With r2SCAN, we obtain for Sr<sub>2</sub>MgZn<sub>6</sub> (P-3m1, trigonal) a colour parameter L* of 89, a CIELAB a* of 1, a CIELAB yellow-blue coordinate b* of 5 and a CIELAB chroma of 5.

Calculations on CaGa2Si2 (P-3m1) with r2SCAN yield a colour parameter L* of 75, a CIELAB a* of 4, a CIELAB yellow-blue coordinate b* of -7 and a CIELAB chroma of 8.

Calculations on Y2RuIn3 (P63/mmc) with r2SCAN yield a colour parameter L* of 76, a CIELAB a* of -1, a CIELAB yellow-blue coordinate b* of 1 and a CIELAB chroma of 2.

Calculations on HfGa<sub>2</sub> (I4<sub>1</sub>/amd, tetragonal) with r2SCAN yield a colour parameter L* of 79, a CIELAB a* of -2, a CIELAB yellow-blue coordinate b* of -2 and a CIELAB chroma of 3.

Calculations on WPd2Pt3 (P2/m) with r2SCAN yield a colour parameter L* of 86, a CIELAB a* of 0.00, a CIELAB yellow-blue coordinate b* of 1 and a CIELAB chroma of 1.

With r2SCAN, we obtain for Pt2PdAl (P4/mbm) a colour parameter L* of 80, a CIELAB a* of -1, a CIELAB yellow-blue coordinate b* of 2 and a CIELAB chroma of 2.

Calculations on Zr<sub>3</sub>Cu<sub>4</sub>Zn<sub>2</sub> (P-3m1, trigonal) with r2SCAN yield a colour parameter L* of 75, a CIELAB a* of 3, a CIELAB yellow-blue coordinate b* of 1 and a CIELAB chroma of 3.

Calculations on TaAuZn2 (P4/mmm) with r2SCAN yield a colour parameter L* of 78, a CIELAB a* of 4, a CIELAB yellow-blue coordinate b* of 5 and a CIELAB chroma of 6.

With r2SCAN, we obtain for LaIr<sub>2</sub>SnP (P4/nmm, tetragonal) a colour parameter L* of 71, a CIELAB a* of 3, a CIELAB yellow-blue coordinate b* of -1 and a CIELAB chroma of 3.

With r2SCAN, we obtain for Ca<sub>2</sub>LaSc (P4mm, tetragonal) a colour parameter L* of 84, a CIELAB a* of -1, a CIELAB yellow-blue coordinate b* of 5 and a CIELAB chroma of 5.

Calculations on YMgZn11 (C2/m) with r2SCAN yield a colour parameter L* of 87, a CIELAB a* of -1, a CIELAB yellow-blue coordinate b* of -1 and a CIELAB chroma of 2.

Calculations on Sr<sub>2</sub>AgO<sub>3</sub> (Immm, orthorhombic) with r2SCAN yield a colour parameter L* of 54, a CIELAB a* of 24, a CIELAB yellow-blue coordinate b* of 17 and a CIELAB chroma of 29.

Calculations on RhBi<sub>2</sub> (Pnnm, orthorhombic) with r²SCAN+rVV10 yield a colour parameter L* of 79, a CIELAB a* of -1, a CIELAB yellow-blue coordinate b* of -4 and a CIELAB chroma of 4.

With r2SCAN, we obtain for BaAg<sub>2</sub>Sn<sub>2</sub> (C2/m, monoclinic) a colour parameter L* of 73, a CIELAB a* of 0.00, a CIELAB yellow-blue coordinate b* of -5 and a CIELAB chroma of 5.

With r2SCAN, we obtain for rhombohedral Ni<sub>3</sub>S<sub>2</sub> a colour parameter L* of 81, a CIELAB a* of -2, a CIELAB yellow-blue coordinate b* of 5 and a CIELAB chroma of 5.

Calculations on LaNiAl (P2<sub>1</sub>/c, monoclinic) with r2SCAN yield a colour parameter L* of 77, a CIELAB a* of -1, a CIELAB yellow-blue coordinate b* of 0.00 and a CIELAB chroma of 1.

With r2SCAN, we obtain for Sr<sub>2</sub>Zn<sub>4</sub>In<sub>3</sub>Ge (P-4m2, tetragonal) a colour parameter L* of 80, a CIELAB a* of 0.00, a CIELAB yellow-blue coordinate b* of 4 and a CIELAB chroma of 4.

With r2SCAN, we obtain for CeMg (P4/mmm, tetragonal) a colour parameter L* of 79, a CIELAB a* of 0.00, a CIELAB yellow-blue coordinate b* of 2 and a CIELAB chroma of 2.

Calculations on CaAg<sub>2</sub>Ga<sub>2</sub> (I4/mmm, tetragonal) with r2SCAN yield a colour parameter L* of 86, a CIELAB a* of -2, a CIELAB yellow-blue coordinate b* of 9 and a CIELAB chroma of 9.

Calculations on Sc<sub>2</sub>Ni<sub>4</sub>AlSi<sub>3</sub> (P-4m2, tetragonal) with r2SCAN yield a colour parameter L* of 72, a CIELAB a* of 0.00, a CIELAB yellow-blue coordinate b* of 2 and a CIELAB chroma of 2.

Calculations on Ti<sub>5</sub>Si<sub>2</sub>Te<sub>2</sub> (Cmce, orthorhombic) with r2SCAN yield a colour parameter L* of 73, a CIELAB a* of 2, a CIELAB yellow-blue coordinate b* of 5 and a CIELAB chroma of 5.

Calculations on CrCoIr<sub>2</sub> (Pmm2, orthorhombic) with r2SCAN yield a colour parameter L* of 85, a CIELAB a* of 1, a CIELAB yellow-blue coordinate b* of 1 and a CIELAB chroma of 2.

Calculations on LaIrGeN (P4/nmm, tetragonal) with r2SCAN yield a colour parameter L* of 63, a CIELAB a* of -1, a CIELAB yellow-blue coordinate b* of -6 and a CIELAB chroma of 6.

With r2SCAN, we obtain for ZnSc<sub>3</sub>N<sub>2</sub> (P6<sub>3</sub>/mmc, hexagonal) a colour parameter L* of 63, a CIELAB a* of 15, a CIELAB yellow-blue coordinate b* of 2 and a CIELAB chroma of 15.